| crystal | symmetry | theory | result |
|---|---|---|---|
| Na3Np2PaTe6 | C2/m | r²SCAN+rVV10 | sizes of spin moments (with spin-orbit coupling, Pa) 1.28 μB; sizes of spin moments (with spin-orbit coupling, Np) 3.77 μB; net spin moment (with spin-orbit coupling) 9.68 μB per formula unit |
| LiNa3Np2O6 | C2/m | r²SCAN+U | sizes of spin moments (with spin-orbit coupling, Np) 2.48 μB; net spin moment (with spin-orbit coupling) 5.73 μB per formula unit |
| Au14GaMn | Amm2 | r2SCAN | sizes of spin moments (with spin-orbit coupling, Mn) 4.26 μB |
| Mg2O6SnV | P1 | r²SCAN+U | sizes of spin moments (with spin-orbit coupling, V) 0.77 μB; net spin moment (with spin-orbit coupling) 1.00 μB per formula unit |
| Sc3Am(BO3)4 | C2 | r2SCAN | sizes of spin moments (with spin-orbit coupling, Am) 5.31 μB; net spin moment (with spin-orbit coupling) 5.84 μB per formula unit |
| Y3UZr2N6 | C2/m | r2SCAN | sizes of spin moments (with spin-orbit coupling, U) 0.63 μB |
| Co3Ir | I4/mmm | r2SCAN | sizes of spin moments (with spin-orbit coupling, Co) 2.08 μB; sizes of spin moments (with spin-orbit coupling, Ir) 0.86 μB; net spin moment (with spin-orbit coupling) 6.82 μB per formula unit |
| O12Sr4TaTi3 | Im-3m | r²SCAN+U | sizes of spin moments (with spin-orbit coupling, Ti) 0.21 μB; net spin moment (with spin-orbit coupling) 0.95 μB per formula unit |
| K2MgPuSe4 | P2/m | r²SCAN+rVV10 | sizes of spin moments (with spin-orbit coupling, Pu) 3.94 μB |
| CIPu | C2/m | r²SCAN+rVV10 | sizes of spin moments (with spin-orbit coupling, Pu) 4.03 μB |
| Ge2MnO8Pa | I-4m2 | r²SCAN+U | sizes of spin moments (with spin-orbit coupling, Mn) 3.70 μB; net spin moment (with spin-orbit coupling) 4.02 μB per formula unit |
| Hf4NbZn5 | P4/mmm | r2SCAN | sizes of spin moments (with spin-orbit coupling, Nb) 0.31 μB |